Calculated properties

## B-doped CoSi2/Si(001) interface with a half-filled Co plane (B on Si site), 1.69×10¹⁴ cm⁻²
DFT-r2SCAN results
remark: another sort of site lies lower; the Fermi level reaches a band edge; an idealized interface; this method failed its lab check
electron Schottky barrier height: 0.80 eV
valence-band Schottky barrier: -0.02 eV

## NaCl-type InTe(111)/hexagonal Sr3GaN3(0001) stack
r2SCAN+rVV10 with HSE06 band edges results
remark: this method failed a lab check: a barrier's change between two metals on one substrate
Schottky barrier height for electrons: -0.21 eV
Schottky barrier height for holes: 1.63 eV

## Hf3Si2/Si(100) metal-semiconductor junction, with interfacial In
r2SCAN with HSE06 band edges results
remark: this method failed its lab check
Schottky barrier height for electrons: 0.30 eV
Schottky barrier height for holes: 0.82 eV

## NbRh3/CdZnTe2(110) metal-semiconductor junction
r2SCAN with HSE06 band edges results
remark: this method failed its lab check
Schottky barrier height for electrons: 0.51 eV
Schottky barrier height for holes: 0.97 eV

## amorphous Al2Ca2O5/4H-SiC stack
r2SCAN with hybrid band edges results
remark: a learned potential made the glass; this method failed a lab check: barrier for electrons
ΔEc (Al2Ca2O5 relative to 4H-SiC): 1.033 eV

## O interstitial at the C49-TiSi2(131)/Si(111) interface, 1.3×10¹⁴ cm⁻²
DFT-r2SCAN results
remark: another sort of site lies lower; an idealized interface; this method failed its lab check
electron Schottky barrier height: 0.64 eV
valence-band Schottky barrier: 0.14 eV

## Cu on an interstitial site at the C54-TiSi2(111)/Si(001) interface, 1.12×10¹⁴ cm⁻²
DFT-r2SCAN results
remark: another sort of site lies lower; an idealized interface; this method failed its lab check
electron Schottky barrier height: 0.43 eV
valence-band Schottky barrier: 0.35 eV

## Cd(0001) on CaWO4(001) (scheelite structure)
r2SCAN+rVV10 with HSE06 band edges results
Schottky barrier height for electrons: 0.87 eV

## amorphous Y0.6Zr0.4O1.7/InGaP2 stack
r2SCAN with hybrid band edges results
remark: a learned potential made the glass; this method failed its lab check
ΔEc (Y0.6Zr0.4O1.7 relative to InGaP2): 1.695 eV
ΔEv (barrier for holes): 2.395 eV

## Ti5Sn3/Ge(100) metal-semiconductor junction
r2SCAN with HSE06 band edges results
remark: this method failed its lab check
Schottky barrier height for electrons: 0.52 eV
Schottky barrier height for holes: 0.13 eV

## Ho on ZnS(110)
r2SCAN with HSE06 band edges results
remark: this method failed a lab check: a barrier's change between two contacts on one III–V crystal; this method failed a lab check: a barrier's change between two nitrides or other such compounds on Si or Ge; 4f levels left out
Schottky barrier height for electrons: 0.79 eV
Schottky barrier height for holes: 2.57 eV

## hexagonal V2AlC(0001)/orthorhombic Ag3AsS4(010) stack
r2SCAN+rVV10 with HSE06 band edges results
remark: this method failed a lab check: a barrier's change between two metals on one substrate
Schottky barrier height for electrons: 0.66 eV
Schottky barrier height for holes: 0.93 eV

## cubic NiAl(110)/orthorhombic CaNb2O4(100) stack
r2SCAN+rVV10 with HSE06 band edges results
remark: this method failed a lab check: a barrier's change between two metals on one substrate
Schottky barrier height for electrons: 1.74 eV
Schottky barrier height for holes: 0.35 eV

## Pt(111)/ML SnSe2
r2SCAN+rVV10 with HSE06 band edges results
remark: this method failed a lab check: a barrier's change between two contacts, against spectra
Schottky barrier height for electrons: 0.096 eV
Schottky barrier height for holes: 1.339 eV

## Ta2Co on GaAs(001)
r2SCAN with HSE06 band edges results
remark: this method failed its lab check
Schottky barrier height for electrons: 0.70 eV
Schottky barrier height for holes: 0.53 eV

## TaS2/ML TiS3
r2SCAN+rVV10 with HSE06 band edges results
remark: this method failed a lab check: a barrier's change between two contacts, against spectra
Schottky barrier height for electrons: 0.927 eV
Schottky barrier height for holes: 0.189 eV

## Cmcm ScGe(010) on Pnma CaTiO3(010)
r2SCAN+rVV10 with HSE06 band edges results
remark: this method failed a lab check: a barrier's change between two metals on one substrate
Schottky barrier height for electrons: 0.31 eV
Schottky barrier height for holes: 3.61 eV

## Pm-3m LaPd3(111) on Fm-3m CaF2(111)
r2SCAN+rVV10 with HSE06 band edges results
remark: this method failed a lab check: a barrier's change between two metals on one substrate
Schottky barrier height for electrons: 2.93 eV
Schottky barrier height for holes: 6.56 eV

## Rh2Si on InGaP2(110)
r2SCAN with HSE06 band edges results
remark: this method failed a lab check: a barrier's change between two contacts on one III–V crystal; this method failed a lab check: a barrier's change between two nitrides or other such compounds on Si or Ge
Schottky barrier height for electrons: 0.58 eV
Schottky barrier height for holes: 1.15 eV

## NiSi2/Si(111) metal-semiconductor junction, with interfacial Ca
r2SCAN with HSE06 band edges results
remark: this method failed its lab check
Schottky barrier height for electrons: 0.31 eV
Schottky barrier height for holes: 0.80 eV

## CaF2-type NiSi2(110)/anosovite-type Ta3N5(001) stack
r2SCAN+rVV10 with HSE06 band edges results
remark: this method failed a lab check: a barrier's change between two metals on one substrate
Schottky barrier height for electrons: 0.95 eV
Schottky barrier height for holes: 1.28 eV

## Nb3Ga2/ZnTe(110) metal-semiconductor junction
r2SCAN with HSE06 band edges results
remark: this method failed its lab check
Schottky barrier height for electrons: 1.14 eV
Schottky barrier height for holes: 0.82 eV

## Pnma ZrGe(010) on P-31m SrSb2O6(10-11)
r2SCAN+rVV10 with HSE06 band edges results
remark: this method failed a lab check: a barrier's change between two metals on one substrate
Schottky barrier height for electrons: 0.35 eV
Schottky barrier height for holes: 4.51 eV

## hexagonal NbSi2(10-11)/rhombohedral KLuS2(0001) stack
r2SCAN+rVV10 with HSE06 band edges results
remark: this method failed a lab check: a barrier's change between two metals on one substrate
Schottky barrier height for electrons: 3.06 eV
Schottky barrier height for holes: 0.22 eV

## TaNi2Ga/6H-SiC(0001) metal-semiconductor junction
r2SCAN with HSE06 band edges results
remark: this method failed its lab check
Schottky barrier height for electrons: 0.62 eV
Schottky barrier height for holes: 2.29 eV

## Sb(0001)/ML MoSe2
r2SCAN+rVV10 with HSE06 band edges results
remark: this method failed a lab check: a barrier's change between two contacts, against spectra
Schottky barrier height for electrons: 0.384 eV
Schottky barrier height for holes: 1.421 eV

## Ca5Si3/Si(100) metal-semiconductor junction, with interfacial C
r2SCAN with HSE06 band edges results
remark: this method failed its lab check
Schottky barrier height for electrons: 0.91 eV
Schottky barrier height for holes: 0.21 eV

## hexagonal Ru7B3(11-20)/orthorhombic ScAlN2(010) [wurtzite (10-10)] stack
r2SCAN+rVV10 with HSE06 band edges results
remark: this method failed a lab check: a barrier's change between two metals on one substrate
Schottky barrier height for electrons: 2.26 eV
Schottky barrier height for holes: 1.95 eV

## Os/β-Ga2O3(100) metal-semiconductor junction
r2SCAN with HSE06 band edges results
remark: this method failed its lab check
Schottky barrier height for electrons: 0.36 eV
Schottky barrier height for holes: 3.82 eV

## RuO2(110)/ML SnS
r2SCAN+rVV10 with HSE06 band edges results
remark: the sheet didn't stay whole; this method failed a lab check: a barrier's change between two contacts, against spectra
Schottky barrier height for electrons: 1.19 eV
Schottky barrier height for holes: 0.948 eV

## Pnnm PtGe2(110) on P-43m Cu3VS4(110)
r2SCAN+rVV10 with HSE06 band edges results
remark: this method failed a lab check: a barrier's change between two metals on one substrate
Schottky barrier height for electrons: 0.85 eV
Schottky barrier height for holes: 1.16 eV

## hexagonal MnAs(10-10)/B1 MgO(100) stack
r2SCAN+rVV10 with HSE06 band edges results
remark: this method failed a lab check: a barrier's change between two metals on one substrate
Schottky barrier height for electrons: 4.85 eV
Schottky barrier height for holes: 1.84 eV